Computed values

We ran DFT-r2SCAN on Ba3Ag2In9 (space group Immm) and found that its average Bader volume per Ba atom is 28.0 Å³, its average Bader volume per Ag atom is 25.4 Å³ and its average Bader volume per In atom is 29.0 Å³.